Computed values

compound  space group  theory  formation energy per atom [eV atom⁻¹]
Cr3AlB4  #47  r2SCAN meta-GGA  -0.4
Ra2MnNbO6  I4/mmm  r²SCAN+U  -2.9
AgHgInF6  P42nm  r2SCAN meta-GGA  -2.0
Sr2ZnIn  #225  r2SCAN meta-GGA  -0.4
CaGe3Se4  #6  r2SCAN meta-GGA  -0.7
ScTi5Pd6  Immm  r2SCAN meta-GGA  -0.6
Mn2RuN  R3m  r2SCAN meta-GGA  -0.3
BaSrPdAg  #38  r2SCAN meta-GGA  -0.4
C15H9F9Sn  #2  r²SCAN+rVV10  -0.5
CaCuZn2  Cmcm  r2SCAN meta-GGA  -0.2
Ba3Al2Sn3  Cmcm  r2SCAN meta-GGA  -0.6
Y5Ga2As  #140  r2SCAN meta-GGA  -0.8